Computed values

r²SCAN gives Cu3Au-type Pd3Mn a density of 10.46 g/cm³, a mean distance to the nearest neighbour of 2.759 Å, a lattice constant a of 3.902 Å and a mean distance from the Pd site to its 12 nearest neighbours of 2.759 Å.
r²SCAN gives AgIr2Sn2 in P-3m1 a density of 12.76 g/cm³, a mean distance to the nearest neighbour of 2.688 Å, a lattice constant a of 4.473 Å, a lattice constant c of 5.479 Å and a mean distance from the Ag site to its 6 nearest neighbours of 2.775 Å.
HSE gives CoIrSb2Te2 in P21 a density of 9.863 g/cm³, a mean distance to the nearest neighbour of 2.585 Å, a lattice constant a of 6.314 Å, a lattice constant b of 6.324 Å, a lattice constant c of 6.323 Å and a β of the conventional cell of 90.27 °.
HSE predicts that Pb2OFBr in No. 67 has a density of 7.821 g/cm³, a mean distance to the nearest neighbour of 2.561 Å, a lattice constant a of 5.836 Å, a lattice constant b of 13.11 Å, a lattice constant c of 5.875 Å and a mean distance from Br to its 20 nearest neighbours of 3.801 Å.
HSE gives Ca2AuBi in Fm-3m (-0.75% biaxial strain in the (001) plane) a density of 7.416 g/cm³, a mean distance to the nearest neighbour of 3.282 Å, a shortest distance from Au to its first shell of neighbours of 3.282 Å, a longest distance from Au to its first shell of neighbours of 3.282 Å and a strain normal to the (001) plane of 0.294 %.
r²SCAN predicts that Pb3CrSeTe3 in No. 160 has a density of 7.746 g/cm³, a mean distance to the nearest neighbour of 3.055 Å, a lattice constant a of 4.382 Å, a lattice constant c of 43.91 Å and a mean distance from the Cr site to its 6 nearest neighbours of 2.926 Å.
r²SCAN gives Na4H2O2BrCl in No. 6 a density of 2.527 g/cm³, a mean distance to the nearest neighbour of 1.857 Å, a lattice constant a of 6.126 Å, a lattice constant b of 3.697 Å, a lattice constant c of 7.340 Å and a β of the conventional cell of 107.5 °.
HSE predicts that Ga3AlCdZnO8 in No. 2 has a density of 6.061 g/cm³, a mean distance to the nearest neighbour of 1.922 Å, a lattice constant a of 5.861 Å, a lattice constant b of 5.891 Å, a lattice constant c of 5.933 Å and a mean distance from Ga to its 4 nearest neighbours of 1.922 Å.
r²SCAN predicts that Cs3RbPd2H8 in P-4 has a density of 3.532 g/cm³, a mean distance to the nearest neighbour of 2.060 Å, a lattice constant a of 6.127 Å, a lattice constant c of 8.830 Å, a mean distance from Cs to its 8 nearest neighbours of 3.149 Å and a mean distance from Rb to its 8 nearest neighbours of 3.058 Å.
r²SCAN predicts that MgZrN2 in R-3m has a density of 5.207 g/cm³, a mean distance to the nearest neighbour of 2.238 Å, a lattice constant a of 3.212 Å, a lattice constant c of 15.37 Å and a mean distance from the Zr site to its 6 nearest neighbours of 2.222 Å.
r²SCAN predicts that CaSr3S3O in No. 38 has a density of 3.490 g/cm³, a mean distance to the nearest neighbour of 2.634 Å, a lattice constant a of 4.174 Å, a lattice constant b of 11.27 Å, a lattice constant c of 8.401 Å and a mean distance from O to its 6 nearest neighbours of 2.868 Å.
r²SCAN gives Ag3Pt in No. 221 (ε_[001] = +2%, uniaxial) a density of 12.90 g/cm³, a mean distance to the nearest neighbour of 2.842 Å, a shortest distance from Pt to its first shell of neighbours of 2.842 Å, a longest distance from Pt to its first shell of neighbours of 2.882 Å and a mean transverse strain of -0.785 %.